First-principles data

- UNI [P4/nmm], 2D form, 2 layers thick: rVV10+SOC (remark: doubtful) WF 4.4 eV